Calculated properties

PET-OMAD-S+D3(BJ) (machine-learned potential) predicts that CSe<sub>2</sub> (No. 136) (at a pressure of 0.5 GPa) has a bulk modulus of 10 GPa.